gaseous P(CF3), name: (trifluoromethyl)phosphorus
functional: ωB97X-D3(BJ)
distance between the phosphorus and carbon atoms: 1.880 angstrom

gaseous PPh3
functional: PBE0-D3(BJ)
P-C bond length (central atom to ligand): 1.829 angstrom
q_IAO of the central P: 0.55 e
net Bader charge on the P center: 1.63 e

gaseous PMe2⁻, singlet, anion of: dimethylphosphorus
functional: ωB97X-D3(BJ)
r(P-C) (center to ligand): 1.880 angstrom
bond angle ∠(C–P–C): 95 deg